Calculated properties

Compound & Space group & Theory & Result \\
\hline
Engel's salt (KMgH$_9$C$_2$O$_{10}$) & - & DFT (r2SCAN) & electron effective mass along a direction 36° from [100] 0.58 m_0; electron mass in a direction 45° away from the perpendicular to the b–c plane 0.59 m_0; electron effective mass at 29° from the normal to the ab plane 0.62 m_0 \\
Bi1 O8 Rb1 Se2 & P$\bar{3}$ & DFT (r2SCAN) & per-atom electron population of the occupied Rb(4p) states 6.0; Rb 4p-band center vs. VBM (occupied states) -8.34 eV; per-atom electron population of the occupied Bi(6s) states 1.9; Bi 6s-band center vs. VBM (occupied states) -7.70 eV; per-atom electron population of the occupied Bi(6p) states 1.1; Bi 6p-band center vs. VBM (occupied states) -4.56 eV \\
Ca1 Mg7 & P$\bar{6}$m2 & DFT (r2SCAN) & elastic tensor component C$_{11}$ 45.4 GPa; elastic tensor component C$_{12}$ 38.0 GPa; elastic tensor component C$_{13}$ 17.8 GPa; elastic tensor component C$_{33}$ 72.2 GPa; elastic tensor component C$_{44}$ 19.5 GPa \\
V1 W1 Zr1 & Imma & DFT (r2SCAN) & magnitude of the V spin magnetic moment with spin-orbit coupling 0.35 μB \\